Simulation summary

Compound	Space group	System	Theory	Remark	e²qQ/h for ¹⁷O [MHz]
monoclinic HfO$_2$	No. 14	(S$_{\mathrm{O}}$–Ti$_{\mathrm{Hf}}$) defect complex, charge -1, spin 1/2, on the O site with 3 Hf at a mean 2.08 Å, about C1 symmetry, nucleus: O with 1 Ti at 2.02 Å and 3 Hf at 2.10 to 2.20 Å, 2.02 Å from the atom with the most spin	DD-PBE0 on HSE06 geometries	the sign means little, as η is near 1	0.68